Computed values

RPBE ΔSCF on r²SCAN+rVV10 geometries predicts that a surface Pt atom (bonded to 9 Pt, and to Si of the adsorbate; 0.1 Å above the adsorbate-free surface's top heavy atom) beside the adsorbed product of the step SiH4 → SiH3* + H* on Pt(111) (clean surface) (adsorption density 0.94 nm⁻²) (remark: its lab check passed, but had no case like this; the program warned about the relaxation's electronic state; the product may have lower forms) has a core-level Pt 4f7/2 binding energy (from the Fermi level, calibrated to one measured line) of 71.41 eV and a core-level Pt 4f7/2 binding-energy shift (relative to the substrate's own line) of 0.35 eV.